Calculated properties

Crystal; Space group; Case; Functional; Remark; Formation enthalpy [eV]
Cd3HgZn2Se6; P3m1; neutral V_Zn defect (site 1 of 2), 36-atom cell, μi = μi(pure element); PET-OMat-S (machine-learned potential); -; 2.77
ScPtIn; P31m; neutral In-on-Sc antisite, 27-atom cell, from the pure elements; MACE-MPA-0 (machine-learned potential); -; 1.61
Li4NF; I41/a; neutral V_N defect, 24-atom cell, μi = μi(pure element); PBE+D3(BJ); doubtful: it includes the strain energy of another functional's geometry; 3.90
TiMo2Si6; C222; neutral B interstitial, 36-atom cell, from the pure elements; PBEsol; doubtful: it includes the strain energy of another functional's geometry; 1.45
HfZr2MoB8; Pmmm; neutral V_B defect (site 1 of 2), 24-atom cell, μi = μi(pure element); TPSS; doubtful: it includes the strain energy of another functional's geometry; 1.82
TiTaNbO6; C2/m; neutral Ta_Ti defect, 36-atom cell, μi = μi(pure element); r²SCAN; doubtful: it includes the strain energy of another functional's geometry; 1.37
Al3PAsSb; P3m1; neutral As_P defect, 24-atom cell, μi = μi(pure element); r²SCAN; -; 0.09
cotunnite-type calcium fluoride; -; neutral O_i defect, supercell of 24 atoms, under calcium-rich conditions; r²SCAN; -; 3.21
Cd8Se5Te3; Cm; neutral Se vacancy (site 3 of 5), 32-atom cell, from the pure elements; PBE; doubtful: it includes the strain energy of another functional's geometry; 2.08
La5Sn3; P63/mcm; neutral V_Sn defect, supercell of 32 atoms, under lanthanum-rich conditions; MACE-MPA-0 (machine-learned potential); -; 0.86
HfS2; -; neutral S-on-Hf antisite in a sheet, 36-atom cell, Hf-rich; PET-OMat-S (machine-learned potential); -; 6.92
SnSi3Ge4; P3m1; neutral F interstitial, 32-atom cell, from the pure elements; LDA; -; -2.85
Cr2O3; R-3c; neutral H interstitial, 40-atom cell, Cr-rich; r²SCAN+rVV10; doubtful: it includes the strain energy of another functional's geometry; 2.23
epsilon-iron monosilicide; P213; neutral Si_Fe defect, supercell of 32 atoms, under iron-rich conditions; LAK; doubtful: it includes the strain energy of another functional's geometry; 1.61
TaW3S8; Pmm2; neutral W vacancy (site 3 of 3), 24-atom cell, from the pure elements; PBE+D3(BJ); -; 6.41
Al5As2Sb3; I-4m2; neutral V_As defect, 30-atom cell, μi = μi(pure element); PBEsol; -; 3.64
CdZn2S3; I-4m2; neutral S vacancy (next to 4 Zn), 30-atom cell, from the pure elements; r²SCAN; -; 4.19
GaAl4; P-1; neutral V_Ga defect, supercell of 35 atoms, under aluminum-rich conditions; SevenNet-l3i5 (machine-learned potential); -; 0.35
Zn4TeSe3; R3m; neutral Zn vacancy (site 4 of 4), 32-atom cell, from the pure elements; MACE-MPA-0 (machine-learned potential); -; 1.96
In5P2AsSb2; Cm; neutral Sb_In defect (next to 3 P and 1 Sb), 30-atom cell, μi = μi(pure element); LDA; doubtful: it includes the strain energy of another functional's geometry; 1.51
Cs4Au6S5; P31m; neutral Au-on-S antisite (3-fold site), 30-atom cell, from the pure elements; PET-MAD-S 1.6 (machine-learned potential); -; 2.51
α-molybdenum disilicide; I4/mmm; neutral V_Mo defect, supercell of 27 atoms, under molybdenum-rich conditions; LDA; doubtful: it includes the strain energy of another functional's geometry; 4.07
PdTeSe; P3m1; neutral V_Pd defect, 27-atom cell, μi = μi(pure element); SevenNet-0 (machine-learned potential); -; 1.11
Y2Sc2AlN5; R-3m; neutral Sc_Y defect, 30-atom cell, μi = μi(pure element); PBEsol; -; -0.60
Sc8InGaAl2N12; P-1; neutral V_N defect (site 1 of 6), 24-atom cell, μi = μi(pure element); SevenNet-0 (machine-learned potential); -; 2.58
BiYO2Te; I4mm; neutral Y_i defect, 25-atom cell, μi = μi(pure element); r²SCAN+D3(BJ)-ATM; -; -0.08
InGa3AlSb5; Imm2; neutral V_Ga defect (site 1 of 3), 30-atom cell, μi = μi(pure element); PET-MAD-S 1.6 (machine-learned potential); -; 2.53
Sn3Ge2SiN8; Pm; neutral V_N defect (site 2 of 8), 28-atom cell, μi = μi(pure element); MS2; doubtful: it includes the strain energy of another functional's geometry; 1.12
Ba3ZrSn2O9; P4/mmm; neutral Zr_Ba defect (site 1 of 2), 30-atom cell, μi = μi(pure element); PBE; doubtful: it includes the strain energy of another functional's geometry; 1.47
In2PSb; P-4m2; neutral In-on-Sb antisite, 32-atom cell, from the pure elements; MACE-MPA-0+D3(BJ) (machine-learned potential); -; 0.97
CdHgSSe; R3m; neutral S_Se defect, 28-atom cell, μi = μi(pure element); r²SCAN; doubtful: it includes the strain energy of another functional's geometry; 0.09
triarsenic acid (H5As3O10); P-1; neutral V_O defect (site 2 of 5), 36-atom cell, μi = μi(pure element); LDA; doubtful: it includes the strain energy of another functional's geometry; 3.35